Simulation summary

- MoTa3W2 in Pm, neutral missing W atom (8-fold site), periodic cell with 36 atoms: optB88-vdW density of electronic states g(E) within roughly 0.4 eV on either side of the Fermi level 0.819 states/eV per atom
- CaCu3Ir4O12 in Im-3: optB86b-vdW (remark: doubtful: the average over energy may be far from the value at the Fermi level itself, and can even change the other way) density of electronic states g(E) within roughly 0.4 eV on either side of the Fermi level 0.702 states/eV per atom
- Ge4Ni3Pt3 in Amm2: HSE06 density of electronic states g(E) within roughly 0.4 eV on either side of the Fermi level 0.300 states/eV per atom
- Al6Ni5Pt in Cmmm: r2SCAN+rVV10 density of electronic states g(E) within roughly 0.4 eV on either side of the Fermi level 0.416 states/eV per atom
- AlCa6Zn in C2/m, neutral Ca-on-Zn antisite defect, periodic cell with 32 atoms: PBEsol density of electronic states g(E) within roughly 0.4 eV on either side of the Fermi level 0.903 states/eV per atom
- Ti2CdC in P63/mmc: PBEsol density of electronic states g(E) within roughly 0.4 eV on either side of the Fermi level 0.677 states/eV per atom
- AsHf2P in P63/mmc, neutral As-on-P antisite defect, periodic cell with 32 atoms: rVV10 density of electronic states g(E) within roughly 0.4 eV on either side of the Fermi level 0.259 states/eV per atom
- HfN4TaZr2 in P3m1: r²SCAN density of electronic states g(E) within roughly 0.4 eV on either side of the Fermi level 0.324 states/eV per atom
- PtNiCu2Al6 in P3m1, neutral Al vacancy (site 3 of 6), 30-atom cell: HSEsol density of electronic states g(E) within roughly 0.4 eV on either side of the Fermi level 0.189 states/eV per atom
- MnCoPt6 in P4/mmm: r2SCAN+rVV10 (remark: not the ground state) density of electronic states g(E) within roughly 0.4 eV on either side of the Fermi level 0.762 states/eV per atom, spin polarisation near the Fermi level -3.79 %, largest atomic spin magnetic moment 4.140 Bohr magnetons
- Cu2Ni2RhTa in Imm2: r²SCAN density of electronic states g(E) within roughly 0.4 eV on either side of the Fermi level 0.697 states/eV per atom, G_Hill 105.2 GPa, VRH Young's modulus 274.6 GPa, alloy formation enthalpy from the F-43m parent compounds TaRhNi4 and TaRhCu4 13.59 meV per atom, νH 0.306, longitudinal acoustic velocity (polycrystalline average) 5.608 km s⁻¹
- WP2 in Cmc21, Sb substituting for W, 1 in 12: HSE12 density of electronic states g(E) within roughly 0.4 eV on either side of the Fermi level 0.157 states/eV per atom
- BaCuSbSn in P21/m, neutral Cu interstitial, periodic cell with 32 atoms: BEEF-vdW density of electronic states g(E) within roughly 0.4 eV on either side of the Fermi level 0.404 states/eV per atom
- PtRh2 in P-3m1, Ag substitutional on Pt, on 1 of 9 sublattice sites: PBEsol density of electronic states g(E) within roughly 0.4 eV on either side of the Fermi level 1.496 states/eV per atom
- Hf2VZn in P4/mmm, neutral Zn-on-vanadium antisite defect, periodic cell with 32 atoms: r²SCAN density of electronic states g(E) within roughly 0.4 eV on either side of the Fermi level 0.721 states/eV per atom, spin polarisation near the Fermi level -28.50 %, net magnetic moment of the simulation cell (spin only) 15.66 Bohr magnetons, largest atomic spin magnetic moment 2.122 Bohr magnetons
- Ba5Ca4Sr4 in P-1, La substitutional on Sr, on 1 of 8 sublattice sites: r2SCAN+SOC density of electronic states g(E) within roughly 0.4 eV on either side of the Fermi level 1.374 states/eV per atom